| formula | space group | case | functional | remark | result |
|---|---|---|---|---|---|
| HfZrO4 | Pc | lanthanum-tungsten pair (La(Hf)–W(Hf)), polar orthorhombic phase, Hf and Zr in alternate (001) planes, charge -2, spin 3/2, about C1 symmetry, nucleus: W with 6 O at 2.07 to 2.19 Å, part of the defect and with the most spin | DFT-HSE06 | transition-metal guests' couplings missed their lab check; the orbital term is left out, and may be large; the isotropic part lacks core polarization; in a test radical the isotropic part was over 25% off the all-electron value | dipolar hyperfine constant T(¹⁸³W) (A∥ = A_iso + 2T) -2.45 MHz |
| the reaction CH2CO* → CH2C* + O* on Ni/Si-terminated NiSi(010) (axes b < a < c) | - | - | harmonic transition-state theory on optB88-vdW//rev-vdW-DF2 | the same calculation in rev-vdW-DF2 missed its lab check on barriers | log10 k_f(200 °C) in s⁻¹ -1.8; log10 k_f(300 °C) in s⁻¹ 0.8; log10 k_f(400 °C) in s⁻¹ 2.7; log10 k_b (s⁻¹ per site, unit coverages) at 300 °C -7.6; log10 of the reactive uptake coefficient per gas-surface collision at T = 300 °C 0.0 |
| beta-Ga2O3 | C2/m | calcium-zirconium pair (Ca(Ga)–Zr(Ga)), ground-state configuration in each charge state | DFT-HSE06 | not checked against measurements | charge-state +1 relaxation volume, Fermi level pinned to the valence band edge 21.9 Å³; relaxation volume of the defect with charge +1, electron chemical potential at the CBM 29.3 Å³ |
| Hf replacing Mo near the interface of amorphous HfO2 on a single MoS2 layer | - | in monolayer MoS2, 3.0 Å from interface 2, coordinated by 6 S | HISS | one site in one model; a broken-symmetry spin state | effective Hubbard correlation energy U of the defect at charge 0 0.53 eV; effective Hubbard correlation energy U of the defect at charge -1 0.50 eV |
| amorphous In-Zn mixed oxide with a molar In-to-Zn ratio of 2:1 | - | O atom (neighbours Zn at 2.05 Å (which has 5 O), In at 2.07 Å (5 O), In at 2.20 Å (5 O), In at 2.38 Å (6 O); 3.78 Å from the defect) at an O vacancy (charge 0; the missing O was bonded to 3 In and 1 Zn; nearest metals Zn at 1.8 Å, In at 1.8 Å, In at 2.5 Å, In at 2.7 Å and Zn at 3.8 Å) | r2SCAN with a full core hole | such values missed their lab check; a learned potential made the glass | O K-edge NEXAFS onset shift referenced to the same atom without the defect -0.53 eV; E_centroid(with defect) − E_centroid(without defect) for the same atom's O K-edge absorption -0.22 eV |
| B atom occupying an Cu site in amorphous Cu50Ta50 | - | averaged over sites | DFT-r2SCAN | not checked against measurements; a learned potential made the glass; only 2 sites gave a value | substitutional formation energy referenced to bulk B and bulk Cu 0.04 eV |
| amorphous In-Zn oxide (In:Zn = 5:1) | - | O atom (bonded to 3 In and 1 Zn; 2.80 Å from the defect) at an O vacancy (charge 0; the missing O was bonded to 2 In and 1 Zn; nearest metals Zn at 1.7 Å, In at 2.1 Å, In at 2.5 Å, Zn at 2.7 Å and In at 3.0 Å) | DFT-r2SCAN | not checked against measurements; a learned potential made the glass; it may ionize in a larger cell; with the core hole its sign may differ | initial-state O 1s core-level binding energy shift relative to the O average in the defect-free film 0.09 eV; initial-state chemical shift of the O 1s XPS binding energy from the same atom's defect-free value 0.05 eV |
| a 4-atom Fe cluster on monolayer 1T-PtSe2 | - | - | r2SCAN+rVV10 | this method missed its lab check; reactions weren't searched for, so a lower one may exist | relative energy of the surface-bond-cleaving geometry versus the lowest-lying intact geometry -5.29 eV |
| reaction Ti(CH3)2Cp2* → Ti(CH2)(CH3)Cp2* + H* on Si-terminated C54-TiSi2(111) precovered with 3.9 N(CH3)2 per nm² | - | A = 1.82 nm² | r2SCAN+rVV10//rev-vdW-DF2 | the same calculation in rev-vdW-DF2 missed its lab check on clean surfaces' barriers; the barrier may be too high, as the path starts above the reactants' lowest state; the layer rearranges into a higher form than its reference, and a lower one may exist; the search may have missed a lower arrangement of the layer; only an estimate, as no saddle converged | activation energy from the adsorbed reactant 2.14 eV; apparent activation barrier, referenced to the gas-phase reactant 1.53 eV; ΔE_TS relative to the clean surface (gas-phase reference for both) 1.76 eV |
| theta-Al2O3 | C2/m | hafnium-nitrogen pair (Hf(Al)–N(O)), ground-state configuration in each charge state | DFT-HSE06 | the supercell may bias an open shell's anisotropy; not checked against measurements | CTL (0/-1) referenced to the valence band edge, cell volume changed hydrostatically by -1.5% 6.194 eV; CTL (0/-1) referenced to the valence band edge, cell volume changed hydrostatically by +1.5% 6.139 eV; Fermi level above E_V at which the stable charge state changes between 0 and -1, with -2% biaxial strain in the (001) plane 6.288 eV; Fermi level above E_V at which the stable charge state changes between 0 and -1, with +2% biaxial strain in the (001) plane 6.042 eV; thermodynamic transition level ε(0/-1) relative to the valence band maximum, uniaxial stress along [100] giving -1% strain 6.190 eV; thermodynamic transition level ε(0/-1) relative to the valence band maximum, uniaxial stress along [100] giving +1% strain 6.145 eV |
| amorphous Ga-Zn oxide (Ga:Zn = 1:1) | - | Zn atom (bonded to 4 O; 3.23 Å from the defect) at an O vacancy (charge +2; the missing O was bonded to 2 Ga and 1 Zn; nearest metals Ga at 2.0 Å, Ga at 2.1 Å, Zn at 2.1 Å, Ga at 2.2 Å and Ga at 3.2 Å) | DFT-r2SCAN | such values missed their lab check; a learned potential made the glass; includes a lasting rearrangement of the glass | nuclear quadrupole coupling constant C_Q of ⁶⁷Zn -22.4 MHz; η (EFG) 0.37 |
| rutile SnO2(110), hydroxylated with 4.7 terminal OH/nm² and 4.7 bridging OH/nm² | - | reaction O-InMe(dmp)* + H2O → O-In(OH)(dmp)* + CH4 (co-reactant's ligand exchange; following O-H* + InMe2(dmp) → O-InMe(dmp)* + CH4; the grafted In is bonded to two OH of the surface; dmp = 3-dimethylaminopropyl), surface supercell of 1.29 nm² | transition-state theory on r2SCAN+rVV10 | this method missed its lab check on barriers; a higher saddle may lie on the way; a lower path may exist; sensitive to the slab's thickness | log₁₀ of the rate of crossing the barrier from the gas, per free site, in s⁻¹, at p = 1 Torr and T = 100 °C -7.3; log₁₀ of the rate of crossing the barrier from the gas, per free site, in s⁻¹, at p = 1 Torr and T = 200 °C -5.3; log₁₀ of the rate of crossing the barrier from the gas, per free site, in s⁻¹, at p = 1 Torr and T = 300 °C -4.0; log₁₀ of the rate of crossing the barrier from the gas, per free site, in s⁻¹, at p = 1 Torr and T = 400 °C -3.0; log10 of the surface reaction rate constant in s⁻¹, starting from the adsorbed state, at 100 °C -5.7; log10 of the surface reaction rate constant in s⁻¹, starting from the adsorbed state, at 200 °C -1.8 |
| gaseous Nb(vinyl)Cl4 | - | name: tetrachloro(vinyl)niobium | binary-encounter-Bethe (BEB) theory on G0W0 levels//ωB97X-D3(BJ) | not checked against measurements | total electron ionization cross section at 12 eV 0.489 Å²; total electron ionization cross section at 15 eV 3.49 Å²; total electron ionization cross section at 20 eV 9.30 Å²; total electron ionization cross section at 30 eV 16.9 Å²; total electron ionization cross section at 50 eV 22.6 Å²; total electron ionization cross section at 70 eV 23.5 Å² |
| Si2CN4 | Aea2 | substitutional ruthenium on the carbon site | DFT-HSE06 | - | shortest Ru–N bond length, q = +2 1.67 Å; Ru off-site displacement, q = +2 1.12 Å; shortest Ru–N bond length, q = +1 1.67 Å; Ru off-site displacement, q = +1 1.02 Å; shortest Ru–N bond length, q = 0 1.72 Å; Ru off-site displacement, q = 0 1.15 Å |
| wurtzite ZnO, clean (10-10) surface | - | ordered monolayer of the carboxylic acid C19H38O2 (R-COOH → RCOO* + H*, R = octadecyl, H* on a surface anion), molecular coverage 3.98 nm⁻², 2 per periodic cell | BEEF-vdW on rev-vdW-DF2 geometries | not checked against measurements | reaction energy per molecule relative to the uncoated surface and gas-phase molecules (negative = favorable) -3.09 eV |
| shorted capacitor of tetragonal (P42/nmc) Hf0.5Zr0.5O2 (100) between RuAl(110) electrodes | - | 8 cation planes thick, ordered alloy, clamped to the polar phase's lattice, pseudocubic indices, fourfold axis in the plane along the polar phase's long axis, CsCl-type RuAl strained to fit the film, abrupt single-domain model | RPBE on r2SCAN+rVV10 geometries | not checked against measurements | ΔE vs. the same capacitor with a polar film 66 meV per formula unit; energy relative to the polar capacitor attributable to the two interfaces plus the field 0.02 J m-2 |
| missing O atom with 2 H atoms added, near the boundary of amorphous Al2O3 on amorphous SiO2 | - | 0.5 Å from interface 1 on the amorphous SiO2 side | TASK | one site in one model; shallow levels aren't counted; the passivant doesn't stay bonded at the defect; includes a wider rearrangement of the stack | stable charge state at the VBM of amorphous Al2O3 4 e; stable charge state at the CBM of amorphous Al2O3 -2 e |
| cleavage of AlHBr* into AlH* + Br* on a D0₂₃ ZrAl3(110) slab terminated by Al | - | - | rev-vdW-DF2 | this method puts whole depositions too far uphill | reaction energy E_rxn, non-interacting separate adsorbates -0.07 eV |
| BN | F-43m | C on B's site next to a vacancy of B, charge -1, spin 1/2, about Cs symmetry, nucleus: N with 3 B at 1.47 to 1.48 Å, 2.75 Å from the atom with the most spin, mean of 2 alike | DFT-HSE06 | - | spin-up minus spin-down p occupation in the atom's PAW sphere 0.057 electrons |
| amorphous In-Zn mixed oxide with a molar In-to-Zn ratio of 1:2 | - | O atom (bonded to 1 In and 3 Zn; 3.96 Å from the defect) at interstitial H (charge +1; as a hydroxyl; nearest metals Zn at 2.4 Å, Zn at 2.4 Å, Zn at 2.5 Å, Zn at 2.6 Å and In at 2.6 Å) | HSE06 on r2SCAN geometries | such values missed their lab check; a learned potential made the glass | C_Q(¹⁷O) -1.87 MHz |
| gas-phase conversion of RuCl4 to Ru(HCOO)Cl3 via protonolysis by HCOOH with release of HCl | - | - | ωB97M-V//ωB97X-D3(BJ) | this method missed its lab check on activation energies; a ground state's spin is unsure | ΔH‡(298 K) relative to separated reactants on the singlet surface 37.7 kJ mol⁻¹ |
| a Ga vacancy near the interface of pseudomorphic Al0.25Ga0.75N on GaN(0001) | - | 1.6 Å into the GaN from interface 2, the N face, (000-1), of GaN against Al0.25Ga0.75N, at a site bonded to 4 N | TASK | one site in one model; a broken-symmetry spin state; the same calculation in HSE06 missed its lab check | effective Hubbard correlation energy U of the defect at charge 0 0.81 eV |
| polar o-HfO2 co-doped on the cation sublattice with Y (12.5%) and Mo (6.25%) | - | zero stress, one Hf26Y4Mo2O64 SQS supercell, coherent switching path through the t-phase | DFT (LDA) | not checked against measurements; probably an upper bound | ferroelectric switching barrier 38.4 meV per formula unit |
| low quartz (SiO2) | - | fluorine-hafnium pair (F(O)–Hf(Si)), charge 0, spin 1/2, about C1 symmetry, nucleus: O with 2 Si at 1.61 to 1.62 Å, 1.61 Å from the atom with the most spin | DD-PBE0 on HSE06 geometries | this charge is never the stable one | isotropic hyperfine parameter a for ¹⁷O -27.9 MHz; anisotropic ¹⁷O hyperfine coupling constant b (A∥ = a + 2b) -5.08 MHz; ¹⁷O quadrupolar coupling constant C_Q -5.61 MHz; N↑ − N↓ in the atom's Voronoi cell 0.029 electrons |
| bare Si(100)-p(2×2) surface with asymmetric dimers | - | one impact of a neutral 50 eV Ar atom, incident at 55° from the normal, on a line that passes 1.52 Å from Si 0.7 Å below the top and 1.34 Å from Si 1.4 Å below the top, slab at 0 K | RPBE on r2SCAN geometries | not checked against measurements; not converged with the k-mesh; one trajectory, not a mean | total-energy difference, final state (relaxed slab, departed species at rest) minus initial state (undisturbed slab, free projectile) 5.86 eV |
| splitting of chemisorbed SiBrN(CH3)2 into adsorbed SiN(CH3)2 and a bromine adatom on Si-terminated Mo5Si3(110) | - | - | r2SCAN+rVV10//rev-vdW-DF2 | the same calculation in rev-vdW-DF2 missed its lab check | activation energy from the adsorbed reactant 0.44 eV |
| Sr and Hf co-doped wurtzite GaN (8.33% and 8.33% of cation sites, respectively) | - | cell and ions relaxed to zero stress, single Ga40Sr4Hf4N48 SQS cell | r2SCAN+rVV10 | - | effective coordination number around Ga 3.9; average bond length l_av of Ga 1.956 Å; effective coordination number around Sr 4.0; average bond length l_av of Sr 2.393 Å; effective coordination number around Hf 4.1; average bond length l_av of Hf 2.064 Å |
| A-La2O3 | - | hafnium-hydrogen pair (Hf(La)–H(i)), charge -1, spin 1/2, about Cs symmetry, nucleus: O with 4 La at 2.32 to 2.41 Å, 2.41 Å from the atom with the most spin, mean of 2 alike | DD-PBE0 on HSE06 geometries | a lower, rearranged state exists; the cell is far too small for this state | isotropic hyperfine parameter a for ¹⁷O -2.56 MHz; anisotropic ¹⁷O hyperfine coupling constant b (A∥ = a + 2b) -4.27 MHz; ¹⁷O quadrupolar coupling constant C_Q 0.98 MHz; N↑ − N↓ in the atom's Voronoi cell 0.080 electrons |
| InGaAs2 | - | In recoil, CuAu-ordered zinc blende, PKA bonded to 4 As, 144-atom supercell, 0 K, recoil ≈3° off [111], 2° from the nearest bond direction, impact parameter 0.1 Å to the As atom 2.6 Å ahead, single trajectory at E_PKA = 10.9 eV | RPBE on r2SCAN geometries | not checked against measurements | stored defect energy after relaxation 4.62 eV |
| (0001) face of beta-Si3N4 carrying 6.0 NH2 sites and 6.0 NH sites per nm² | - | band of the Si-N stretch of NH2 bonded to Hf and Si (2 modes per cell) at the reacting site after the step N-HfCl(NH2)2* + NH3 → N-Hf(NH2)3* + HCl (earlier: HfCl4 binds at N-H and loses Cl as HCl, then NH3 replaces the grafted group's Cl with NH2, releasing HCl (twice)), simulation cell of 1.5 nm² | rev-vdW-DF2 | such values missed their lab check in r2SCAN+rVV10; the product may have lower forms; less sure, as it couples to atoms that were held | intensity-weighted ⟨ν̃_harm⟩ 768 1/cm |
| bare Ir(111) surface | - | band of the bend of CH bonded to two C and Ru (mixed with the C-C stretch of CH bonded to two C and Ru; the 3rd highest in wavenumber of 5 such; 5 modes per cell) at the reacting site after the step Ru(EtCp)2 → C14H17Ru* + H* (Ru(EtCp)2 dissociates at a C-H bond of an ethyl's CH3), simulation cell of 1.0 nm² | r2SCAN+rVV10 | such values missed their lab check in r2SCAN+rVV10; the product may have lower forms | intensity-weighted ⟨ν̃_harm⟩ 1053 1/cm; harmonic wavenumber after deuteration (H → D) 801 1/cm |
| oxygen-vacancy–hydrogen complex near the interface of an amorphous HfO2 film on amorphous Al2O3 | - | 5.0 Å from interface 1 on the amorphous Al2O3 side | HISS | one site in one model; one charge is only metastable; the glass itself may hold the carrier; the passivant doesn't stay bonded at the defect; includes a wider rearrangement of the stack; an unsure charge correction; its depth differs with its charge; the same calculation in HSE06 missed its lab check | thermodynamic transition level ε(+3/+2) relative to the valence band maximum of amorphous HfO2 6.83 eV |